Within hybrid DFT (HSE06), the full-Heusler MnFe2Ge(110) surface (6.0 Å film) is found to have a calculated band gap Eg of 0.00 eV.
the CaLa2Ni2(110) surface in Cmmm (12.1 Å film) was studied in hybrid DFT (HSE06), where its calculated band gap Eg equals 0.00 eV.